Calculated properties

Within r2SCAN+rVV10, a T-phase (P42/nmc) Hf0.5Zr0.5O2 (100) film with 8 layers of metal ions and vacuum on both sides (indexed on a 3.6 × 3.6 × 5.2 Å cell, Hf and Zr in alternate planes, with 3 HF taken up on each face per 37 Å² cell) (remark: the same calculation in HSE06 missed its lab check; it may have no barrier to the lower form; sensitive to the arrangement of H; only metastable; the k-mesh can miss a band edge) is found to have an ionisation energy (from the bulk band edge, face with the higher vacuum level) of 7.89 eV and an ionisation energy (from the bulk band edge, face with the lower vacuum level) of 7.38 eV.

a 6-cation-layer (01-11) free-standing slab of La2O3 in the hexagonal P-3m1 phase (indexed on a 3.9 × 3.9 × 6.1 Å cell, 2×1 cell, with 3 NH3 taken up on each face per 55 Å² cell) was studied in r2SCAN+rVV10 (remark: the same calculation in HSE06 missed its lab check; some molecules are loosely bound and turn easily; sensitive to the arrangement of H; the k-mesh can miss a band edge), where its ionisation energy (from the bulk band edge, mean of both faces) equals 4.45 eV.